First-principles data

r²SCAN+rVV10 run on bare Ag(111) facet, reaction N2H4 → NHNH2* + H* (dissociative adsorption), in-plane supercell area 1.15 nm² (remark: not checked against measurements) finished: adsorption energy before reaction (negative if bound) = -0.71 eV, reaction energy (from the separated reactants to the product) = 0.62 eV, reaction energy (from the separated reactants to the product, at the best site found) = 0.20 eV